* wurtzite CdTe [P63mc]: r²SCAN highest zone-centre vibration of the computed cell 149.9 cm⁻¹
* Sb2O3 [No. 14]: GGA-PBEsol highest zone-centre vibration of the computed cell 616.5 cm⁻¹
* Ca2Ti2SnSiO10 [C2]: r²SCAN highest zone-centre vibration of the computed cell 929.2 cm⁻¹
* ordered In0.5Ga0.5As0.75P0.25 [No. 160]: GGA-PBEsol highest zone-centre vibration of the computed cell 361.0 cm⁻¹, energy of mixing from InGaP2 and InGaAs2 in the R-3m structure 1.964 meV/atom
* ordered Rb0.5K0.5AuSe0.5S0.5 [No. 38]: r²SCAN highest zone-centre vibration of the computed cell 322.1 cm⁻¹, energy of mixing from RbKAu2S2 and RbKAu2Se2 in the Amm2 structure 5.501 meV/atom
* YBr3 [No. 12]: DFT-LDA highest zone-centre vibration of the computed cell 227.6 cm⁻¹
* ordered Sn0.25Ge0.75S2 [No. 1]: HSE highest zone-centre vibration of the computed cell 442.8 cm⁻¹, energy of mixing from SnS2 and GeS2 in the P21 structure -4.038 meV/atom
* Ni4In5Sn3 [No. 215]: r²SCAN highest zone-centre vibration of the computed cell 197.5 cm⁻¹
* K2AuBi [Cmcm]: GGA-PBEsol highest zone-centre vibration of the computed cell 154.4 cm⁻¹
* chalcopyrite ZnSnAs2: r²SCAN highest zone-centre vibration of the computed cell 236.0 cm⁻¹
* SrPbCu4O4 [I-4m2]: MACE-MPA-0 (machine-learned potential) highest zone-centre vibration of the computed cell 564.9 cm⁻¹
* GePb2SiC3Sn [P1]: GGA-PBEsol highest zone-centre vibration of the computed cell 718.6 cm⁻¹, energy of mixing from GeSi3C3Sn and GePb3C3Sn in the Cm structure -7.456 meV/atom
* Ta2SbAsO10 [No. 81]: r²SCAN highest zone-centre vibration of the computed cell 948.9 cm⁻¹, energy of mixing from TaAsO5 and TaSbO5 in the P4/n structure 19.87 meV/atom
* BeMg3SeTeS2 [No. 8]: r²SCAN highest zone-centre vibration of the computed cell 486.3 cm⁻¹, energy of mixing from BeMg3SeTe3 and BeMg3SeS3 in the Cm structure -28.50 meV/atom
* Ba3GeO [No. 221]: DFT-LDA highest zone-centre vibration of the computed cell 341.7 cm⁻¹
* MgMnPt2 [Pmmm], at 3 GPa: SevenNet-0 (machine-learned potential) highest zone-centre vibration of the computed cell 277.8 cm⁻¹
* RbAsCl3F [No. 1]: r²SCAN highest zone-centre vibration of the computed cell 635.9 cm⁻¹, energy of mixing from RbAsF4 and RbAsCl4 in the C2 structure -3.818 meV/atom
* Ga4NSb2As [No. 121]: r²SCAN highest zone-centre vibration of the computed cell 503.6 cm⁻¹
* ScInGa2N4 [Cm]: GGA-PBEsol highest zone-centre vibration of the computed cell 639.9 cm⁻¹
* Nb3VO10 [P1]: SevenNet-0 (machine-learned potential) highest zone-centre vibration of the computed cell 994.6 cm⁻¹, energy of mixing from V2O5 and Nb2O5 in the Cc structure -12.21 meV/atom
* Sr4BrCl7 [Pm]: r²SCAN highest zone-centre vibration of the computed cell 211.9 cm⁻¹, energy of mixing from SrBr2 and SrCl2 in the Pnma structure 5.333 meV/atom
* MnPb2 [I4/mcm], on the lattice of MnSn2: PET-OMat-S (machine-learned potential) highest zone-centre vibration of the computed cell 218.4 cm⁻¹
* ordered Sn0.5Ge0.5C [No. 65]: r²SCAN highest zone-centre vibration of the computed cell 778.6 cm⁻¹, energy of mixing from GeC and SnC in the P42/mnm structure 40.85 meV/atom
* SbNbO4 [No. 36]: HSE highest zone-centre vibration of the computed cell 912.1 cm⁻¹